Sc2Ti2O7 in #12 / r2SCAN meta-GGA / rms displacement u_rms of Sc along [100] at T = 298 K: 0.067 Å / b-axis RMS displacement of Sc at 298 K: 0.071 Å / u_rms,∥c(Sc, 298 K): 0.074 Å / rms displacement u_rms of Ti along [100] at T = 298 K: 0.065 Å / b-axis RMS displacement of Ti at 298 K: 0.074 Å / u_rms,∥c(Ti, 298 K): 0.064 Å
K2HgCl4·H2O in #55 / r2SCAN meta-GGA / rms displacement u_rms of O along [100] at T = 298 K: 0.174 Å / b-axis RMS displacement of O at 298 K: 0.230 Å / u_rms,∥c(O, 298 K): 0.174 Å / rms displacement u_rms of H along [100] at T = 298 K: 0.197 Å / b-axis RMS displacement of H at 298 K: 0.226 Å / u_rms,∥c(H, 298 K): 0.227 Å
Ba3ZnON2 in #123 / r2SCAN meta-GGA / u_rms,∥c(N, 298 K): 0.113 Å / rms vibrational amplitude of nitrogen in a direction perpendicular to c at 298 K: 0.121 Å
SrZrSe3 (strontium zirconium selenide) in #62 / r²SCAN+rVV10 / rms displacement u_rms of Sr along [100] at T = 298 K: 0.132 Å / b-axis RMS displacement of Sr at 298 K: 0.091 Å / u_rms,∥c(Sr, 298 K): 0.110 Å / rms displacement u_rms of Zr along [100] at T = 298 K: 0.100 Å / b-axis RMS displacement of Zr at 298 K: 0.089 Å / u_rms,∥c(Zr, 298 K): 0.093 Å